First-principles data

r2SCAN+rVV10 predicts that a vacuum-separated ZrO2 (111) slab containing 5 cation planes and constructed from the non-centrosymmetric orthorhombic structure (space group Pca2_1) (polar axis c, with 2 H2O taken up on each face and 1 × (H⁺ taken off on the positive face and H⁺ added on the negative face) per 46 Å² cell) (remark: not checked against measurements; sensitive to the arrangement of H; the k-mesh can miss a band edge) has an ionization energy (IE) of the surface toward which the polarization points of 6.17 eV, an ionisation potential at the negatively polarised face of 6.65 eV, an electron affinity (EA) on the face with positive polarisation charge of 1.79 eV, an electron affinity of the negative polar surface of 2.26 eV and a theoretical band gap (counting any surface states) of 4.4 eV.
LC-ωPBE-D3(BJ)/SMD//B3LYP-D4 gives wet-chemical Si-H bond oxidation by aqueous HOCl in a Si(SiH3)3-H cluster representing silicon (3 further explicit waters, etchant at 1 mol/L, one-step oxidation) (remark: this method missed its lab check; the change with temperature is unreliable; B3LYP-D4 and ωB97M-V disagree, so the saddle may be misplaced) a per-bond log10 TST rate (rate in s⁻¹) for 1 M etchant at T = 80 °C of -13.7.